First-principles data

r2SCAN on r2SCAN+rVV10 geometries gives a surface Cu atom (bonded to 9 Cu, and to N of the adsorbate; 0.1 Å above the adsorbate-free surface's top heavy atom; one of 4 alike) beside the adsorbed product of the step N2H4 → NH2* + NH2* (N2H4 dissociates at its N-N bond) on adsorbate-free Cu(111) (surface coverage 1.14 nm⁻²) (remark: the product may have lower forms) a Bader charge of Cu (ground state) of 0.20 e and a Bader charge of Cu (with the core hole, counting its charge) of 0.69 e.